First-principles data

AlBiS2 (space group P2/c), (001) slab, t_film = 11.8 Å by TASK => computed band gap 0.00 eV
Mo2CSi (space group P-6m2) by PBEsol => computed band gap 0.00 eV
HfTa2Mn3, thin film exposing the (110) face, thickness ≈ 9 Å by HSE06 => computed band gap 0.00 eV
Ir3RhAl4 (space group I4/mmm), (100) slab, t_film = 8.4 Å by r2SCAN => computed band gap 0.00 eV